First-principles data

| compound | symmetry | system | theory | remark | ionization potential [eV] |
|---|---|---|---|---|---|
| KLiGe2O5(001) surface | P2_1/c, #14 | - | r²SCAN | - | 5.18 |
| SnTe(010) surface | Ama2, #40 | - | r2SCAN+rVV10 | - | 4.27 |
| KLaTe2(10-14) surface | R-3m, #166 | - | r2SCAN+rVV10 | - | 4.87 |
| Cd4BeS5(210) surface | I-4, #82 | - | r²SCAN | - | 6.33 |
| Cu2Te3I2(0001) surface | R-3m, #166 | - | r2SCAN+rVV10 | - | 5.39 |
| NaCl-type CaTe(100) surface | - | - | r2SCAN+rVV10 | - | 4.87 |
| NaBiS2(001) surface | P4_12_12, #92 | - | r²SCAN | - | 5.26 |
| RbErS2 | R-3m | (10-14) surface | r²SCAN | 4f levels left out | 4.72 |